Simulation summary

DFT-r2SCAN run on monoclinic Cs2Tl3F5 (C2/m, #12) finished: E above hull = 45 meV per atom, cohesive energy = 3.43 eV/atom, density = 6.75 g/cc, ΔH_f (incl. SOC) = -2.176 eV/atom